Calculated properties

crystal, symmetry, case, functional, result, experiment
Rb2IrAs2, Cmcm, treated as non-magnetic, r2SCAN, density 5.73 g/cm³; cohesive energy 3.27 eV/atom; states at Fermi level 0.775 per eV per atom, -
BiSeI, P2_1/m, -, r2SCAN+rVV10, "lowest optical vibration at Γ 23 cm⁻¹; highest vibration at Γ, with the longitudinal shift 178 cm⁻¹", -
(NH4)2NaAlF6, Fm-3m, -, "at 0 K, the Pockels tensor", largest clamped Pockels coefficient r 0.00 pm/V; largest clamped n³r over the permittivity along the field 0.00 pm/V; clamped n³r in the best direction 0.0 pm/V, -
NaHg2InO4, C2/m, -, "an independent-particle absorption spectrum (r2SCAN+rVV10, shifted to HSE06's gap)", birefringence at 589 nm 0.365; refractive index at 589 nm 2.20; theoretical height of the onset of absorption above the band gap 0.46 eV, -
Zr2InN, P63/mmc, -, r2SCAN, bulk modulus 143 GPa, -
fluorite-type CuAl2, Fm-3m, -, anisotropic Eliashberg theory in PBEsol, superconducting temperature by anisotropic Eliashberg theory 0.0 K, CuAl2 (I4/mcm): superconducting temperature = 1 K
LiAlSi, P4/nmm, -, isotropic Eliashberg theory in PBEsol, superconducting temperature by isotropic Eliashberg theory 0.2 K, -
scheelite-type NaBiMo2O8, I-4, -, HSE06, theoretical least direct gap 4.12 eV, -